Computed values

Calculations on holes in distrontium titanate [P2₁/c] with r2SCAN + SOC (remark: The holes are so heavy that they may hop rather than move in bands, which the calculation assumes) yield a highest power factor over relaxation time (300 K) of 7.6 ×10¹⁰ W/(m K² s), a highest power factor over relaxation time (600 K) of 9.6 ×10¹⁰ W/(m K² s) and a highest power factor over relaxation time (900 K) of 10 ×10¹⁰ W/(m K² s).

With HSE06 + SOC, we obtain for holes in InNaCs₂F₆ [Fm3̄m] (remark: The holes are so heavy that they may hop rather than move in bands, which the calculation assumes) a highest power factor over relaxation time (300 K) of 16 ×10¹⁰ W/(m K² s), a highest power factor over relaxation time (600 K) of 21 ×10¹⁰ W/(m K² s) and a highest power factor over relaxation time (900 K) of 22 ×10¹⁰ W/(m K² s).

With r2SCAN + SOC, we obtain for electron transport in Sc₂GeO₅ [C2/c] a highest power factor over relaxation time (300 K) of 6.6 ×10¹⁰ W/(m K² s) and a highest power factor over relaxation time (900 K) of 13 ×10¹⁰ W/(m K² s).

With HSE06 + SOC, we obtain for holes in Bi₃AsTe₆ [R3m] a highest power factor over relaxation time (300 K) of 12 ×10¹⁰ W/(m K² s) and a highest power factor over relaxation time (600 K) of 20 ×10¹⁰ W/(m K² s).